formula & space group & system & theory & remark & result \\
\hline
ordered W0.25Mo0.75S0.5Te1.5 & Cm & - & LDA & - & calculated largest eigenvalue gap in the neighborhood of the Fermi level 0.489 eV; calculated E_gap (HOMO-LUMO) 0.489 eV \\
Ag8In (100) surface & I4/mmm & 13.0 Å film & r2SCAN+D3(BJ)-ATM & - & mean density of states in a window of roughly ±0.2 eV centred on EF 0.286 states/eV per atom \\
TaMo2S3Se3 & Cm & neutral V_Se (site 2 of 3), 27-atom cell & r2SCAN+SOC & - & mean density of states in a window of roughly ±0.4 eV centred on EF 0.372 states/eV per atom \\
MnSi2 (001) surface & I4/mmm & 11.0 Å film & PBEsol & - & calculated energy band gap 0.00 eV \\
MgLaPt4Al2 & R-3m & - & PBEsol & - & C33 177.1 GPa; C44 44.58 GPa; Hill-averaged Poisson ratio 0.346; polycrystalline longitudinal sound velocity 4.056 km s⁻¹; polycrystalline shear wave velocity 1.968 km s⁻¹; Debye temperature from elastic constants 253.4 K \\
YRh2Bi2 & Pmmn & - & MS1 & - & mean density of states in a window of roughly ±0.4 eV centred on EF 0.562 states/eV per atom \\
Mg2AuSn & P4/mmm & - & MS1 & - & mean density of states in a window of roughly ±0.4 eV centred on EF 0.319 states/eV per atom \\
V3Cr3W2 & C2 & - & RPA@r2SCAN & - & formation energy per atom -0.04 eV per atom \\
Ti4InN & P2_1/m & Pb_In, 1 in 4 & r2SCAN & - & energy of substitution 0.58 eV \\
Rb4KI5 & Immm & neutral potassium-on-rubidium antisite defect (site 2 of 2), periodic cell with 30 atoms & HSE12 & - & calculated largest eigenvalue gap in the neighborhood of the Fermi level 5.108 eV; calculated E_gap (HOMO-LUMO) 5.108 eV \\
VSe5 & - & Ti_V in a sheet, 1 in 6 & r2SCAN+D3(BJ) & doubtful & mean density of states in a window of roughly ±0.4 eV centred on EF 0.200 states/eV per atom \\
ordered Mg0.5Zn0.5Ag2SiS4 & Amm2 & - & r2SCAN & - & threshold energy for strong absorption (10 per micrometer) 3.416 eV; optical reflectivity at a wavelength of 589 nm 19.75 %; 589 nm refractive index 2.596; k at 589 nm 0.089; 193 nm refractive index 2.329; k at 193 nm 1.397 \\
Ba3V2O8 & R-3m & Ir substituting for V, 1 in 8 & vdW-DF-cx & doubtful: it includes the strain energy of another functional's geometry & energy of substitution 8.95 eV \\
AgGa2Al3 & C2/m & - & r2SCAN & doubtful & mean density of states in a window of roughly ±0.4 eV centred on EF 0.362 states/eV per atom \\
Ga2Al5GeSb8 & C2 & middle pair & r2SCAN & - & calculated largest eigenvalue gap in the neighborhood of the Fermi level 0.487 eV; calculated E_gap (HOMO-LUMO) 0.000 eV \\
Zn2WMoN4 & P-6m2 & - & PBEsol & - & C33 482.6 GPa; C44 59.32 GPa; Hill-averaged Poisson ratio 0.319; polycrystalline longitudinal sound velocity 6.598 km s⁻¹; polycrystalline shear wave velocity 3.401 km s⁻¹; Debye temperature from elastic constants 531.8 K \\
Ti2Ru5Al3 (110) surface & P2/m & 5.5 Å film & HISS & - & vacuum work function 3.67 eV \\
WSiC2 & R3m & neutral W vacancy, 28-atom cell, from the pure elements & PBEsol & - & E_form 2.93 eV \\
Zr2PdAu & P4/mmm & Hg_Au, 1 in 8 & optB88-vdW & - & mean density of states in a window of roughly ±0.4 eV centred on EF 0.992 states/eV per atom \\
AgC4N3 & Ima2 & atomically thin sheet, 1 layer & r2SCAN+D3(BJ) & - & mean NN distance 1.312 angstrom; geometric thickness (center to center of the outermost atoms) 3.651 angstrom; a-axis lattice constant 6.039 angstrom; length of lattice vector b 8.201 angstrom \\
ordered In0.75Ga0.25P (100) surface & I-42m & 11.5 Å film & HSE06 & - & conduction band minimum below the vacuum level 3.81 eV \\
KZnSb (11-20) surface & P6_3/mmc & 9.0 Å film & HSE06 & - & calculated direct gap Eg,dir 1.774 eV \\
LiZn2GaSe4 & I-42m & - & r2SCAN & - & G_Hill 25.10 GPa; Young's modulus (Voigt–Reuss–Hill average) 64.96 GPa; C11 73.11 GPa; C12 39.40 GPa; C13 43.50 GPa; C33 74.81 GPa \\
Ca2RuSi2 & C2/m & (001) surface, 8.8 Å film & PBEsol & - & vacuum work function 3.06 eV \\